According to r²SCAN, CaMo4Au2 (space group P4mm) has a calculated band gap of 0.0 eV.

At the r²SCAN level, Ca2UO5 (space group P21/c) shows an energy of formation of -3.4 eV/atom.

According to r2SCAN+U, FeScRuO5 (space group P21/c) has a volume of 11 Å³/atom.

According to r²SCAN, K5SiN3 (space group P-1) (remark: the magnetic order is undecided) has a largest atomic moment of 0.18 μB, a magnetisation of 0.02 T and a size of the spin polarisation at Fermi level of 22 %.

At the r²SCAN level, Mn2Pd9Cd (space group P4/mmm) shows a density of 10.75 g/cm³, an energy above competing phases of 8 meV/atom, a cohesive energy of 4.04 eV/atom and a states at Fermi level of 0.83 per eV per atom.

At the r²SCAN level, Sr7Tc9O27 (space group P-31m) shows a bulk modulus of 197 GPa.

According to r2SCAN+U+rVV10, BiNi2TiO6 (space group R3) has an energy of formation of -1.8 eV/atom.

At the r2SCAN+U level, MgFe4O5 (space group P-1) shows a density of 5.38 g/cm³ and an energy above competing phases of 23 meV/atom.

According to r2SCAN+rVV10, Sn2NbSiS6 (space group P-1) has an energy of formation of -0.8 eV/atom.

At the r²SCAN level, a (111) slab of cubic La2O3 (space group Ia-3) shows an ionization energy of 4.9 eV.

At the r²SCAN level, MnAuGe (space group F-43m) shows a largest atomic moment of 4.15 μB, a magnetisation of 0.85 T, a size of the spin polarisation at Fermi level of 35 % and a lead of parallel spins over the best other order of 124.9 meV per magnetic atom.

At the r2SCAN+rVV10 level, MgSb2S4 (space group Pnma) shows a bulk modulus of 37 GPa.